First-principles data

We ran DFT-PBEsol on tetragonal AlC2Ti6Zn (P4/mmm, tetragonal) and found that its crystallographic density Dx is 4.754 g cm⁻³, its average distance from each atom to its closest neighbor is 2.234 Å, its lattice parameter along the a axis is 4.131 Å, its unit-cell parameter c is 8.260 Å and its avg. NN distance at the Zn site (12 neighbors) is 2.915 Å.

In experiments on TiO2 (P42/mnm), the density is 4.2 g/cm³ (rutile) and a = 4.58 Å (rutile). We ran DFT-r2SCAN on rutile TiO2 (P42/mnm) and found that its crystallographic density Dx is 4.250 g cm⁻³, its average distance from each atom to its closest neighbor is 1.948 Å, its lattice parameter along the a axis is 4.597 Å, its unit-cell parameter c is 2.954 Å and its avg. NN distance at the Ti site (6 neighbors) is 1.959 Å.

When rhombohedral GaInN4Sc2 (R-3m, rhombohedral) is calculated with DFT-PBEsol, the crystallographic density Dx is 6.204 g cm⁻³, the average distance from each atom to its closest neighbor is 2.213 Å, the lattice parameter along the a axis is 3.179 Å, the unit-cell parameter c is 30.32 Å and the avg. NN distance at the Ga site (6 neighbors) is 2.180 Å.

When rhombohedral C5TaTi4 (R-3m, rhombohedral) is calculated with DFT-PBE, the crystallographic density Dx is 6.896 g cm⁻³, the average distance from each atom to its closest neighbor is 2.176 Å, the lattice parameter along the a axis is 3.093 Å, the unit-cell parameter c is 37.72 Å and the avg. NN distance at the Ta site (6 neighbors) is 2.205 Å.